DFT results

At the DFT (r2SCAN) level, the O atom (of those within 4 Å) whose 1s level changes most at interstitial H (charge -1) in amorphous In-Ga-Zn oxide (In:Ga:Zn = 3:2:1) (remark: such values missed their lab check; a learned potential made the glass; some sites aren't minima in HSE06; some sites include a lasting rearrangement of the glass; most sites probably have a lower form) shows an average magnitude of C_Q = e²qQ/h for ¹⁷O across 32 sites of 3.48 MHz, a lowest absolute value of C_Q(¹⁷O) across 32 sites of 1.27 MHz, a maximum magnitude of the ¹⁷O quadrupolar coupling constant C_Q over 32 sites of 6.87 MHz, a standard deviation (1σ) of the magnitude of the ¹⁷O quadrupolar coupling constant C_Q over 32 sites of 1.51 MHz, a mean absolute nuclear quadrupole coupling constant C_Q of oxygen-17 across the 7 sites bonded to 2 indium and 1 gallium neighbours of 5.12 MHz and a mean absolute nuclear quadrupole coupling constant C_Q of oxygen-17 across the 5 sites bonded to 2 indium and 2 gallium neighbours of 2.73 MHz.